First-principles data

gaseous BMe2(acac), name: (acetylacetonato)dimethylborane by binary-encounter-Bethe (BEB) theory on Hartree-Fock orbitals with an ωB97M-V threshold (remark: not checked against measurements) → electron energy at the peak of the ionization cross section 80 eV
gaseous PN, name: phosphorus mononitride by binary-encounter-Bethe (BEB) theory on G0W0 levels//ωB97X-D3(BJ) (remark: not checked against measurements) → electron energy at the peak of the ionization cross section 71 eV
gaseous GeMe3(StBu), name: (tert-butanethiolato)trimethylgermane by binary-encounter-Bethe (BEB) theory on G0W0 levels//ωB97X-D3(BJ) (remark: not checked against measurements) → electron energy at the peak of the ionization cross section 68 eV
gaseous [AlBr3]2, name: aluminium tribromide dimer by binary-encounter-Bethe (BEB) theory on G0W0 levels//ωB97X-D3(BJ) (remark: not checked against measurements) → electron energy at the peak of the ionization cross section 60 eV
gaseous ZnH(NEt2), name: (diethylamido)hydridozinc by binary-encounter-Bethe (BEB) theory on G0W0 levels//ωB97X-D3(BJ) (remark: not checked against measurements) → electron energy at the peak of the ionization cross section 78 eV
gaseous BCl(OH2), name: aquachloroboron by binary-encounter-Bethe (BEB) theory on G0W0 levels//ωB97X-D3(BJ) (remark: not checked against measurements) → electron energy at the peak of the ionization cross section 76 eV
gaseous Li(allyl), name: (allyl)lithium by binary-encounter-Bethe (BEB) theory on G0W0 levels//ωB97X-D3(BJ) (remark: not checked against measurements) → electron energy at the peak of the ionization cross section 62 eV
gaseous SiFClI, name: chlorofluoroiodosilyl radical by binary-encounter-Bethe (BEB) theory on G0W0 levels//ωB97X-D3(BJ) (remark: not checked against measurements) → electron energy at the peak of the ionization cross section 66 eV
gaseous BH(OH)2, name: dihydroxyborane by binary-encounter-Bethe (BEB) theory on G0W0 levels//ωB97X-D3(BJ) (remark: not checked against measurements) → electron energy at the peak of the ionization cross section 90 eV
gaseous AlCl2(iPr-amd), name: dichloro(N,N'-diisopropylacetamidinato)aluminium by binary-encounter-Bethe (BEB) theory on G0W0 levels//ωB97X-D3(BJ) (remark: not checked against measurements) → electron energy at the peak of the ionization cross section 72 eV
gaseous Zn(NHtBu), name: (tert-butylamido)zinc by binary-encounter-Bethe (BEB) theory on G0W0 levels//ωB97X-D3(BJ) (remark: not checked against measurements) → electron energy at the peak of the ionization cross section 76 eV
gaseous GaCl2(NH2), name: amidodichlorogallium by binary-encounter-Bethe (BEB) theory on G0W0 levels//ωB97X-D3(BJ) (remark: not checked against measurements) → electron energy at the peak of the ionization cross section 74 eV
gaseous S(NH2)2, name: diamidosulfur by binary-encounter-Bethe (BEB) theory on G0W0 levels//ωB97X-D3(BJ) (remark: not checked against measurements) → electron energy at the peak of the ionization cross section 71 eV
gaseous GeMe2(NMe2), name: (dimethylamido)dimethylgermanium by binary-encounter-Bethe (BEB) theory on G0W0 levels//ωB97X-D3(BJ) (remark: not checked against measurements) → electron energy at the peak of the ionization cross section 68 eV
gaseous InH(NH2), name: amidohydridoindium by binary-encounter-Bethe (BEB) theory on G0W0 levels//ωB97X-D3(BJ) (remark: not checked against measurements) → electron energy at the peak of the ionization cross section 72 eV
gaseous PH2(SiMe3), name: (trimethylsilyl)phosphine by binary-encounter-Bethe (BEB) theory on G0W0 levels//ωB97X-D3(BJ) (remark: not checked against measurements) → electron energy at the peak of the ionization cross section 64 eV
gaseous Al(OH)2, name: dihydroxoaluminium by binary-encounter-Bethe (BEB) theory on G0W0 levels//ωB97X-D3(BJ) (remark: not checked against measurements) → electron energy at the peak of the ionization cross section 78 eV
gaseous PhNO2, name: nitrobenzene by binary-encounter-Bethe (BEB) theory on G0W0 levels//ωB97X-D3(BJ) (remark: not checked against measurements) → electron energy at the peak of the ionization cross section 82 eV
gaseous GaBr3(NCMe), name: (acetonitrile)tribromogallium by binary-encounter-Bethe (BEB) theory on G0W0 levels//ωB97X-D3(BJ) (remark: not checked against measurements) → electron energy at the peak of the ionization cross section 66 eV
gaseous SeF6, name: selenium hexafluoride by binary-encounter-Bethe (BEB) theory on G0W0 levels//ωB97X-D3(BJ) (remark: not checked against measurements) → electron energy at the peak of the ionization cross section 120 eV
gaseous SiCl(OEt), name: chloro(ethoxo)silicon by binary-encounter-Bethe (BEB) theory on G0W0 levels//ωB97X-D3(BJ) (remark: not checked against measurements) → electron energy at the peak of the ionization cross section 72 eV
gaseous P(OEt), name: ethoxophosphorus by binary-encounter-Bethe (BEB) theory on G0W0 levels//ωB97X-D3(BJ) (remark: not checked against measurements) → electron energy at the peak of the ionization cross section 72 eV
gaseous CH3Cl, name: chloromethane by binary-encounter-Bethe (BEB) theory on G0W0 levels//ωB97X-D3(BJ) (remark: not checked against measurements) → electron energy at the peak of the ionization cross section 70 eV
gaseous NsBu2, name: di-sec-butylaminyl radical by binary-encounter-Bethe (BEB) theory on G0W0 levels//ωB97X-D3(BJ) (remark: not checked against measurements) → electron energy at the peak of the ionization cross section 74 eV